{"compound": "YB₄ (yttrium tetraboride)", "space_group": "P4/mbm", "method": "r2SCAN meta-GGA", "contribution of boron p states to the DOS at the Fermi energy [per eV per atom of any kind]": 0.047}
{"compound": "AgLi₂B₂", "space_group": "P-6m2", "method": "r2SCAN meta-GGA", "contribution of boron p states to the DOS at the Fermi energy [per eV per atom of any kind]": 0.089}
{"compound": "ReTi₂B₂", "space_group": "P4/mbm", "method": "r2SCAN meta-GGA", "contribution of boron p states to the DOS at the Fermi energy [per eV per atom of any kind]": 0.034}
{"compound": "Rb₂B₁₁C", "space_group": "P4mm", "method": "r2SCAN meta-GGA", "contribution of boron p states to the DOS at the Fermi energy [per eV per atom of any kind]": 0.128}
{"compound": "Y3BeB5", "space_group": "P-62m", "method": "r2SCAN meta-GGA", "contribution of boron p states to the DOS at the Fermi energy [per eV per atom of any kind]": 0.123}
{"compound": "RuYB₂", "space_group": "Pnma", "method": "r2SCAN meta-GGA", "contribution of boron p states to the DOS at the Fermi energy [per eV per atom of any kind]": 0.162}
{"compound": "OsYB₂", "space_group": "Pnma", "method": "r2SCAN meta-GGA", "contribution of boron p states to the DOS at the Fermi energy [per eV per atom of any kind]": 0.093}
{"compound": "Re₄B₅", "space_group": "P6₃/mmc", "method": "r2SCAN meta-GGA", "contribution of boron p states to the DOS at the Fermi energy [per eV per atom of any kind]": 0.033}